First-principles data

r²SCAN+rVV10 predicts that Ba3Ac2UAs6 [C2/m] has a mean Ba Bader volume of 29.2 Å3, a mean Ac Bader volume of 27.1 Å3, a mean U Bader volume of 21.1 Å3 and a mean As Bader volume of 38.2 Å3.

r²SCAN+rVV10 predicts that Ba3 Ge2 P4 [C2/c] has a mean Ba Bader volume of 28.2 Å3, a mean Ge Bader volume of 18.8 Å3 and a mean P Bader volume of 33.6 Å3.

r2SCAN meta-GGA predicts that Fe2 Mg1 [P6_3/mmc] has a mean Mg Bader volume of 6.0 Å3 and a mean Fe Bader volume of 18.7 Å3.

r2SCAN meta-GGA predicts that Heusler GdCu2In has a mean Gd Bader volume of 16.9 Å3, a mean Cu Bader volume of 17.2 Å3 and a mean In Bader volume of 21.6 Å3.

r²SCAN+rVV10 gives CuIBr5 [P-1] a mean Cu Bader volume of 12.4 Å3, a mean I Bader volume of 29.2 Å3 and a mean Br Bader volume of 35.3 Å3.

r2SCAN meta-GGA gives Fe14NiIr [Cmmm] a mean Fe Bader volume of 11.5 Å3, a mean Ni Bader volume of 12.3 Å3 and a mean Ir Bader volume of 18.3 Å3.

r2SCAN meta-GGA predicts that ordered Mg2IrSn0.5Si0.5 [P-6m2] has a mean Mg Bader volume of 6.3 Å3, a mean Ir Bader volume of 37.1 Å3, a mean Sn Bader volume of 23.6 Å3 and a mean Si Bader volume of 20.6 Å3.

r2SCAN meta-GGA predicts that Bi2 Mg6 N1 P1 [Fm-3m] has a mean Mg Bader volume of 6.5 Å3, a mean Bi Bader volume of 51.5 Å3, a mean P Bader volume of 35.3 Å3 and a mean N Bader volume of 22.2 Å3.

r2SCAN meta-GGA predicts that ScGa [P4/mmm] has a mean Sc Bader volume of 12.3 Å3 and a mean Ga Bader volume of 24.8 Å3.

r²SCAN+rVV10 predicts that KLiY2Cl8 [P2/m] has a mean K Bader volume of 19.7 Å3, a mean Li Bader volume of 4.0 Å3, a mean Y Bader volume of 14.2 Å3 and a mean Cl Bader volume of 34.2 Å3.

r2SCAN meta-GGA predicts that Mg5 Sc1 [Cmmm] has a mean Sc Bader volume of 18.3 Å3 and a mean Mg Bader volume of 23.6 Å3.

r2SCAN meta-GGA predicts that Au1 Ca1 In2 [Cmcm] has a mean Ca Bader volume of 14.8 Å3, a mean Au Bader volume of 28.7 Å3 and a mean In Bader volume of 25.5 Å3.

r²SCAN+rVV10 predicts that Ba2SiS [Cmcm] has a mean Ba Bader volume of 29.7 Å3, a mean Si Bader volume of 33.7 Å3 and a mean S Bader volume of 37.1 Å3.

r2SCAN meta-GGA predicts that Mg3Ag2Al [Fd-3m] has a mean Mg Bader volume of 8.7 Å3, a mean Ag Bader volume of 36.9 Å3 and a mean Al Bader volume of 14.0 Å3.

r2SCAN meta-GGA predicts that La2AuGa [P21/m] has a mean La Bader volume of 25.3 Å3, a mean Au Bader volume of 32.2 Å3 and a mean Ga Bader volume of 29.8 Å3.

r2SCAN meta-GGA predicts that As1 Au3 Mg4 [R-3m] has a mean Mg Bader volume of 5.9 Å3, a mean Au Bader volume of 29.6 Å3 and a mean As Bader volume of 32.5 Å3.